Computed values

r2SCAN gives one impact of a neutral 35 eV Ar atom on clean Si(100) surface with the p(2×2) buckled-dimer reconstruction (at normal incidence, aiming point 0.1 Å from the highest Si atom, line of incidence 0.10 Å from surface Si and 1.82 Å from Si at a depth of 1.4 Å, substrate at 0 K) (remark: not checked against measurements; one trajectory, not a mean) a net impact-induced energy change after slab relaxation, counting departed species at rest and taking the unimpacted slab plus free projectile as zero of 4.86 eV.

RPBE on rescaled r2SCAN geometries predicts that the complex of substitutional Ti_Ir with off-centre O_Ir in iridium (Fm3̄m) (supercell of 108 sites, pair distance 1.87 Å, ideal sites 2.72 Å apart, 2 shared host neighbours, O with 2 neighbouring Ir) (remark: the same calculation in r2SCAN missed its lab check on indium's pairs in Cu and Ag; may include binding to the vacancy beside O; the interaction reaches far, so further shells and periodic images may matter) has a pair binding energy (positive when binding is favorable) of 0.778 eV.